First-principles data

When Cu2 In1 O4 (space group I41/a) is calculated with harmonic phonons (r2SCAN, with PBEsol+U's Born charges), the min. optical phonon freq. at Γ (DFT-r2SCAN, neg. if imag.) is 121 cm-1, the largest vibrational wavenumber at the Brillouin-zone centre (r2SCAN, LO shift omitted) is 671 cm-1, the softest cell-doubling zone-boundary phonon in r2SCAN (imaginary frequencies given as negative) is 72 cm-1, the largest-magnitude imaginary frequency in the r2SCAN phonon spectrum (shown as negative, 0 if none) is 0 cm-1, the r²SCAN maximum phonon frequency ω_max is 673 cm-1 and the r2SCAN phonon frequency averaged over all modes is 352 cm-1. We ran r²SCAN on As15 Si1 Zr16 (space group Im-3m) and found that its shear modulus is 69 GPa and its E is 175 GPa. We ran GGA-PBEsol on Ti5Si3 (space group I4/mcm) and found that its net magnetization is 0.00 μ_B/atom. We ran r²SCAN on Ba1 La2 S5 Zn1 (space group I4/mcm) and found that its formation energy from the elements is -2.19 eV/atom. When As2 Ba2 Mn2 O1 (space group C2/m) is calculated with r²SCAN, the maximum local moment m_max is 3.62 μB, the saturation magnetization is 0.00 T and the energy change from FM to the most stable non-FM ordering is -292 meV per magnetic atom. We ran r2SCAN, with faces that a learned potential relaxed and DFT didn't on Pb1 Ti3 (space group P63/mmc) and found that its energy of formation of a 5 nm nanocrystal based on surface slabs optimised with an ML potential instead of DFT is 0.121 eV/atom. When In2Te2Se (space group R-3m) is calculated with r2SCAN+rVV10, the formation energy from the elements is -0.43 eV/atom. We ran r2SCAN+rVV10 on Br2 Np1 Se2 (space group P-1) and found that its formation energy from the elements is -1.32 eV/atom. We ran r²SCAN on Ta5B2P (space group I4/mcm) and found that its shear modulus is 184 GPa and its E is 450 GPa. When zinc-blende ZnS is calculated with TASK, the calculated Eg,dir^TASK − Eg,fund^TASK is 0.00 eV. We ran HSE on Al2 As1 Sb1 (space group I-42d) and found that its calculated electronic band gap is 1.83 eV. When N48 Ni1 W7 Zr24 (space group Cm) is calculated with r²SCAN, the bulk elastic modulus is 189 GPa.